{"compound": "hafnium zirconium vanadium telluride (HfZrVTe6)", "space_group": "Cm, monoclinic", "method": "MACE-MPA-0 (machine-learned potential)", "remark": "doubtful: it includes the strain energy of another functional's geometry", "mixing energy relative to Zr2VTe6 and Hf2VTe6 in the C2/m structure [meV per atom]": 1.019}